Crystal & Symmetry & Functional & Shear modulus [GPa] & E [GPa] \\
\hline
Fe$_{19}$Ga$_{3}$GeTe$_{4}$ & Pmm2, #25 & r²SCAN & 46 & 121 \\
Ti$_{20}$Ga$_{7}$Sn$_{8}$ & Pmma, #51 & r²SCAN & 80 & 197 \\
Y$_{3}$Zn$_{4}$Si$_{4}$ & Immm, #71 & r²SCAN & 64 & 156 \\
AcWO$_{4}$ & Cmcm, #63 & r²SCAN & 72 & 182 \\
Zr3Tl2C2 & P-3m1 & r²SCAN & 55 & 142 \\
RaSi$_{5}$PN$_{9}$ & Cm, #8 & r²SCAN & 116 & 289 \\
Mn$_{16}$CoNi$_{3}$Bi$_{8}$ & P422, #89 & r²SCAN & 33 & 85 \\
In$_{2}$W$_{2}$Mo$_{3}$O$_{10}$ & P$\bar{1}$, #2 & r²SCAN & 34 & 87 \\
Bi$_{4}$Si$_{3}$S$_{12}$ & I$\bar{4}$3d, #220 & r²SCAN & 23 & 52 \\
Ba$_{5}$Bi$_{3}$O & I4/mcm, #140 & r²SCAN+rVV10 & 20 & 49 \\
KPt$_{4}$CdB$_{2}$ & I$\bar{4}$2m, #121 & r²SCAN & 21 & 58 \\
Zr$_{2}$Co$_{3}$Sn$_{2}$ & Pn$\bar{3}$m, #224 & r²SCAN & 76 & 193 \\
TiMoAl2Si2 & C2 & r²SCAN & 99 & 246 \\
CaAl$_{2}$O$_{4}$ & Pmmn, #59 & r²SCAN & 84 & 213 \\
Al$_{7}$C$_{3}$N$_{3}$ & P6$_{3}$mc, #186 & r²SCAN & 113 & 281 \\
AgTe & P$\bar{3}$m1, #164 & r²SCAN+D4 & 3 & 10 \\